First-principles data

compound; space group; system; method; result
MgRh2In; Fm-3m; -; MGGAC; density of states within about 0.4 eV of the Fermi level 0.318 states/eV per atom
BaPtSi3; I4mm; (100) surface, 11.0 Å film; r2SCAN+SOC; work function 3.56 eV